First-principles data

1. TaW3 in Immm: LAK average DOS within approximately ±0.2 eV of the Fermi level 0.335 states/eV per atom, ⟨v_F⟩ 7.754 10⁵ m/s
2. ZrTiAu in I4mm, in the ZrTiPd lattice: DFT (LDA) (remark: doubtful: the average over energy may be far from the value at the Fermi level itself, and can even change the other way) average DOS within approximately ±0.2 eV of the Fermi level 0.677 states/eV per atom
3. ScAg2Al3 in P6/mmm, on the lattice of ScCu2Al3: DFT-HSE06 average DOS within approximately ±0.2 eV of the Fermi level 0.223 states/eV per atom
4. Sc3Pd2Mg in P4/mmm: r2SCAN+rVV10 average DOS within approximately ±0.2 eV of the Fermi level 0.635 states/eV per atom
5. ZrPdGa in P-6m2, in the NbPdGa lattice: r2SCAN+SOC (remark: doubtful) average DOS within approximately ±0.2 eV of the Fermi level 0.483 states/eV per atom
6. VRuCu2 in P4/mmm: HISS average DOS within approximately ±0.2 eV of the Fermi level 0.484 states/eV per atom, ⟨v_F⟩ 4.754 10⁵ m/s, modulus of rigidity (Hill average) 67.72 GPa, VRH-averaged elastic modulus E 183.4 GPa, C11 281.5 GPa, C12 257.5 GPa
7. MoPt in P4/mmm: DFT-HSE06 average DOS within approximately ±0.2 eV of the Fermi level 0.680 states/eV per atom, ⟨v_F⟩ 5.130 10⁵ m/s
8. Z-phase TaCrN in P4/nmm: DFT (LDA) average DOS within approximately ±0.2 eV of the Fermi level 0.360 states/eV per atom, modulus of rigidity (Hill average) 189.8 GPa, VRH-averaged elastic modulus E 481.1 GPa, C11 643.4 GPa, C12 291.2 GPa, C13 162.0 GPa
9. CoPdNi4 in P3m1, -1.2% uniaxial strain along [11-20]: HISS (remark: doubtful: the cell isn't fully relaxed) average DOS within approximately ±0.2 eV of the Fermi level 0.286 states/eV per atom, spin polarization around the Fermi energy -21.47 %, highest spin magnetic moment among all atomic sites 1.997 μB, strain energy E_s -50.74 meV/atom, axial stress under uniaxial loading (tensile positive) -4.127 GPa
10. Y2ErAuZn2 in P-3m1: DFT-PBEsol average DOS within approximately ±0.2 eV of the Fermi level 1.489 states/eV per atom, spin polarization around the Fermi energy -57.29 %, highest spin magnetic moment among all atomic sites 2.475 μB
11. FePt2Zn in P4/mmm: HISS average DOS within approximately ±0.2 eV of the Fermi level 0.225 states/eV per atom, spin polarization around the Fermi energy -14.19 %, highest spin magnetic moment among all atomic sites 3.528 μB
12. Sr2MoWO6 in P-1: vdW-DF3-opt1 average DOS within approximately ±0.2 eV of the Fermi level 0.385 states/eV per atom
13. PdCuZn4 in C2/m: DFT-r2SCAN average DOS within approximately ±0.2 eV of the Fermi level 0.262 states/eV per atom, ħω_p (directional average) 8.381 eV, ρ_0λ averaged over transport directions 8.275 10⁻¹⁶ Ω m²
14. Sc2GeSe in R-3m, on the lattice of Sc2GeS: vdW-DF3-opt1 average DOS within approximately ±0.2 eV of the Fermi level 0.240 states/eV per atom, ⟨v_F⟩ 5.216 10⁵ m/s
15. Al2In2N2PAs in Pmm2, (100) biaxial strain, ε = +1%: TM average DOS within approximately ±0.2 eV of the Fermi level 0.227 states/eV per atom, strain energy E_s 1.384 meV/atom, ⟨σ_∥⟩ (tension positive) 1.310 GPa
16. NiCu3 in Pmmm: DFT-PBEsol average DOS within approximately ±0.2 eV of the Fermi level 0.536 states/eV per atom, ⟨v_F⟩ 4.569 10⁵ m/s, ħω_p (directional average) 5.992 eV, ρ_0λ averaged over transport directions 8.214 10⁻¹⁶ Ω m², energy per atom referenced to the I4/mmm structure -1.02 meV/atom